r2SCAN meta-GGA run on Pd13Te3 (Fd-3m) finished: shear modulus of elasticity = 25 GPa, Young's modulus = 71 GPa
r2SCAN+rVV10 run on Cr2Se2S (P21/m) finished: shear modulus of elasticity = 40 GPa, Young's modulus = 98 GPa